Simulation summary

When the reaction Si-H* + Si2H6 → Si-SiH3* + SiH4 (ligand exchange on a hydrogen-ended surface) on H-saturated Si(100)-2×1 (two H per dimer, one on each Si) (simulation box cross-sectional area: 1.18 nm2) is calculated with r²SCAN+rVV10 (remark: its k-points omit Γ, so the gap may be too wide), the slab LUMO energy relative to vacuum after the reaction step (any gaseous product removed) is -3.57 eV.